formula & symmetry & system & method & result \\
\hline
Ge3As2Se6 & R-3m & (01-18) surface, ending in Se over As & r2SCAN+rVV10 & outward displacement of the outermost Se atoms relative to the slab centre -0.25 Å \\
eta-carbide Mo$_{4}$Co$_{2}$C (100) & - & top layer a half-occupied layer of Mo, then Mo & r2SCAN meta-GGA & outward displacement of the outermost Mo atoms relative to the slab centre -0.36 Å \\
cubic MnV$_{4}$Se$_{8}$ (110) & #216 & top layer Se (out of VSe), then a half-occupied layer of Se, V (out of VSe) and MnV$_{2}$Se$_{4}$ & r2SCAN meta-GGA & outward displacement of the outermost Se atoms relative to the slab centre 0.15 Å \\
orthorhombic AgPdGaO$_{4}$ (101) & #74 & top layer a half-occupied layer of Ga, then Ag & r2SCAN meta-GGA & outward displacement of the outermost Ga atoms relative to the slab centre -0.17 Å \\
rock-salt AgF (100) & - & top layer AgF, then AgF & r2SCAN meta-GGA & outward displacement of the outermost Ag atoms relative to the slab centre -0.08 Å; outward displacement of the outermost F atoms relative to the slab centre 0.06 Å \\
trigonal SrAs$_{2}$O$_{6}$ (11$\bar{2}$0) & #162 & top layer 2 O, then O & r2SCAN meta-GGA & outward displacement of the outermost O atoms relative to the slab centre 0.08 Å \\
Ni3Sn-type Sc$_{3}$In (10$\bar{1}$1) & - & top layer 2 Sc, then ScIn & r2SCAN meta-GGA & outward displacement of the outermost Sc atoms relative to the slab centre -0.13 Å \\
orthorhombic CuSi$_{2}$P$_{3}$ (010) & #44 & top layer SiP, then CuP & r2SCAN meta-GGA & outward displacement of the outermost Si atoms relative to the slab centre -0.47 Å; outward displacement of the outermost P atoms relative to the slab centre 0.38 Å \\
trigonal LiMnFeF$_{6}$ (10$\bar{1}$0) & #150 & top layer a half-occupied layer of F, then a half-occupied layer of F and F & r2SCAN+U & outward displacement of the outermost F atoms relative to the slab centre -0.52 Å \\
BaTeSe3 & Pnma & (001) surface, ending in Se over Ba & r2SCAN+rVV10 & outward displacement of the outermost Se atoms relative to the slab centre 0.03 Å \\
monoclinic Dy$_{4}$B$_{4}$O$_{11}$F$_{2}$ (001) & #15 & top layer B, then O and O & r2SCAN meta-GGA & outward displacement of the outermost B atoms relative to the slab centre -0.48 Å \\
hexagonal Ta$_{5}$Al$_{3}$C (10$\bar{1}$1) & #193 & top layer a half-occupied layer of TaAl, then TaAl and Ta$_{2}$C & r2SCAN meta-GGA & outward displacement of the outermost Ta atoms relative to the slab centre -0.44 Å; outward displacement of the outermost Al atoms relative to the slab centre 0.13 Å \\
tetragonal LaPdIn$_{5}$ (112) & #123 & top layer 2 In, then LaPdIn & r2SCAN meta-GGA & outward displacement of the outermost In atoms relative to the slab centre 0.05 Å \\
orthorhombic ZrCuGe (100) & #62 & top layer Zr, then Cu & r2SCAN meta-GGA & outward displacement of the outermost Zr atoms relative to the slab centre -0.29 Å \\
takedaite (Ca$_{3}$(BO$_{3}$)$_{2}$) & - & (10$\bar{1}$1) slab, top layer O, then CaBO & r2SCAN meta-GGA & outward displacement of the outermost O atoms relative to the slab centre -0.95 Å \\
triclinic Ca$_{4}$GeN$_{4}$ (001) & #2 & top layer Ca, then CaN & r2SCAN meta-GGA & outward displacement of the outermost Ca atoms relative to the slab centre -0.01 Å \\